Calculated properties

When the (N$_\text{O}$–H$_\text{i}$) defect complex in cuprite red copper oxide (minimum-energy configuration at every charge state) is calculated with DD-r2SCAN (remark: not checked against measurements), the lowest eigenvalue of the elastic dipole tensor in charge state 0 (positive for lattice expansion) is -0.7 eV, the median of the three elastic dipole tensor eigenvalues for the defect with charge 0 (positive when the crystal tends to expand) is 1.0 eV and the maximum eigenvalue of the elastic dipole tensor P$_{ij}$ for q = 0 (positive = expansive) is 2.2 eV.

We ran PBEsol (partly with r2SCAN force constants) + T-matrix and Boltzmann transport on Sb$_\text{B}$ in cubic boron nitride (defect charge +1, spin moment 1 μ$_{B}$, 1×10²⁰ defects per cm³, phonon-electron scattering not included) (remark: the same calculation in r2SCAN missed its lab check on dopants that give free carriers; leaves out scattering by the defect's spin or reorientation; from a small supercell, whose images affect the defect strongly) and found that its κ$_{lat}$ at 300 K with the defects modeled as pure mass disorder is 335 W m⁻¹ K⁻¹.